Simulation summary

At the PBEsol+DMFT level, Cl6Mo (space group P-31m) (external pressure of 1.5 GPa) shows a max. long-lived d moment (PM state) of 0.000 μ_B and a largest instantaneous d-electron local moment of 1.700 μ_B.
At the HSE06 level, ordered In0.25Al0.75Sb0.5As0.5 (space group R3m) shows a formation energy per atom of -0.38 eV/atom.